{"formula": "Zr4SiAs", "sg": "Pmc21", "xc": "DFT (r2SCAN)", "average volume per atom [Å³/atom]": 19.9}
{"formula": "ScSb₇(PO₄)₈", "sg": "Cm", "xc": "rev-vdW-DF2", "average volume per atom [Å³/atom]": 13.4}